| Formula | Symmetry | System | Functional | Remark | Result |
|---|---|---|---|---|---|
| the gas-phase ion-pair formation e⁻ + SiMe(NMe2)3 → Si(NMe2)3⁺ + CH3⁻ + e⁻ | - | - | r2SCAN-D4//ωB97X-D3(BJ) | not checked against measurements | thermodynamic threshold energy at 0 K 8.71 eV |
| t-phase (P42/nmc) ZrO₂ with an uncompensated O-vacancy concentration of 3.12% of O sites | - | clamped to the polar phase's (111) plane at -2% biaxial strain, in its own lowest orientation, Zr32O62 cell | r2SCAN+rVV10 | not checked against measurements | min(apc, bpc, cpc) 5.075 Å; bpc (apc ≤ bpc ≤ cpc) 5.092 Å; longest pseudocubic lattice parameter 5.176 Å |
| MgPt5P | P4/mmm | r2SCAN structure | r2SCAN | - | specific Sharvin conductance, (001) plane 0.475 ×10¹⁵ S/m²; specific Sharvin conductance, (100) plane 0.480 ×10¹⁵ S/m²; specific Sharvin conductance, (110) plane 0.487 ×10¹⁵ S/m²; specific Sharvin conductance, (101) plane 0.492 ×10¹⁵ S/m²; specific Sharvin conductance, (111) plane 0.496 ×10¹⁵ S/m² |
| In-Ga-Zn oxide (amorphous, 4:1:1 metal atomic ratio) | - | Ga atom (bonded to 4 O and 1 H; to 4 O without the defect; 1.74 Å from the defect) at interstitial H (charge -1; as H on metal; nearest metals Zn at 1.7 Å, Ga at 1.7 Å, Zn at 2.3 Å, Zn at 2.7 Å and Ga at 3.1 Å) | HSE06 on r2SCAN geometries | such values missed their lab check; a learned potential made the glass; usually not the lowest form at this charge; the sign means little, as η is near 1 | gallium-71 quadrupolar coupling C_Q -7.6 MHz |
| amorphous In-Ga-Zn oxide (In:Ga:Zn = 1:3:2) | - | O atom (bonded to 3 Ga and 1 Zn at 1.93 to 2.09 Å), defect-free, quenched sample 2 | HSE06 on r2SCAN geometries | such values missed their lab check; a learned potential made the glass; the sign means little, as η is near 1 | NQCC C_Q for ¹⁷O 1.65 MHz |
| zirconium-doped zinc blende AlN, 18.8% of cation sites, with vacancy compensation on 6.25% of cation sites | - | stress-free, one quasi-random Al36Zr9N48 cell | r2SCAN | not checked against measurements | unit-cell dimension a 4.479 Å |
| gaseous TaOI2 | - | name: diiodooxotantalum | CCSD(T)//ωB97X-D3(BJ) | not checked against measurements; a ground state's spin is unsure; probably a little low, as the bonds to iodine come out too short | vertical detachment energy of the anion 2.02 eV |
| Na₂HgPb | #63 | r2SCAN structure, axes c < b < a | PBEsol + Boltzmann transport with a constant mean free path | the same calculation in r2SCAN missed its lab check; a component's sign depends on the scattering that is assumed; so anisotropic that a polycrystal's value can lie far from the mean | ordinary Hall coefficient R0 at 295 K in a weak field parallel to a (negative for electron-like carriers) 6.60 ×10⁻¹⁰ m³/C; ordinary Hall coefficient R0 at 295 K in a weak field parallel to b (negative for electron-like carriers) 49.3 ×10⁻¹⁰ m³/C; ordinary weak-field Hall coefficient at 295 K with the field along the c axis (negative for electron-like carriers) 34.6 ×10⁻¹⁰ m³/C; ordinary RH at 295 K (low-field limit, directional average, negative if electron-like) 30.2 ×10⁻¹⁰ m³/C |
| organosilicate glass (SiCOH) with CH2 as a quarter of its bridges (modelled as Si32C16O48H32) | - | one CO2 molecule, at one cell's lowest site, centred 2.9 Å from the nearest atom of the undisturbed glass, closest contact O to H 2.66 Å | PBE0-D3(BJ) on r2SCAN+rVV10 geometries | not checked against measurements; the glass is a bond-switching model | solution energy E_sol (gas-phase reference, negative = bound) -0.39 eV |
| bare monoclinic WO3(001) | - | ordered monolayer of the carboxylic acid C13H10O2 (R-COOH → RCOO* + H*, R = biphenyl-4-yl, H* on a surface anion) | rev-vdW-DF2 | not checked against measurements; a small difference, which magnifies errors; at one density or more, protons moved, so the layer isn't quite the equation's product | ΔE per added molecule (1.84 → 3.69 molecules/nm², ΔE < 0 favorable) -2.1 eV |
| hydroxylated m-HfO₂(1̄11) with 2.3 terminal and 2.3 bridging OH groups per nm² | - | band of the Si-O stretch of O bonded to Hf and Si (one mode per cell) at the reacting site after the step O-H* + SiMe2(NMe2)2 → O-SiMe2(NMe2)* + HNMe2, 1.3 nm² cell | r2SCAN+rVV10 | the product may have lower forms | average length of the bonds undergoing the stretching vibration 1.625 Å; Cartesian IFC between the bonded atoms in the bond direction 25.8 eV/Å²; portion of the band attributable to the stated motion 69 % |
| gas-phase reaction Ga(OEt)3 + H2S → Ga(OEt)2(SH) + EtOH | - | - | PBE0-D3(BJ) | not checked against measurements | enthalpy change of the reaction at 298 K -39.8 kJ/mol; reaction entropy at a temperature of 298 K and a pressure of 1 bar 30 J/(mol K) |
| CH₂C(CH)CH₂ + O → CH₂C(C)CH₂ + OH reaction with all species adsorbed on Mo(111) | - | - | optB88-vdW//rev-vdW-DF2 | the same calculation in rev-vdW-DF2 missed its lab check | barrier height from the separately adsorbed reactants 0.94 eV |
| dissociation of adsorbed SiOH into adsorbed OH and Si on Ru(0001) | - | - | harmonic transition-state theory on r2SCAN+rVV10//rev-vdW-DF2 | the same calculation in rev-vdW-DF2 missed its lab check on barriers | log10 k_fwd (s⁻¹) at 200 °C -4.0; log10 k_fwd (s⁻¹) at 300 °C -1.3; log10 k_fwd (s⁻¹) at 400 °C 0.6; log10 of the site-normalized backward rate constant in s⁻¹ at unit coverages, 300 °C 6.7 |
| Si DB backed by three C atoms near the 4H-SiC(0001)/Al₂O₃ interface | - | 0.9 Å into the 4H-SiC from interface 1, the Si face, (0001), of 4H-SiC against Al2O3, total charge 0, reaction: Si• + H2 → Si-H + H | HISS | one path at one site in one model; the end was held apart, and is no minimum; the same calculation in HSE06 missed its lab check | reaction energy (negative = exothermic) 0.23 eV |
| gas-phase reaction Sn(dmap)2 + H2O → Sn(OH)(dmap) + Hdmap | - | dmap: 1-dimethylamino-2-propoxo | r2SCAN-D4//PBE0-D3(BJ) | not checked against measurements; the saddle lies below the separated products; the barrier from the reactants' complex may be much higher | one-step enthalpic barrier at 298 K, measured from the isolated reactants 23.3 kJ/mol |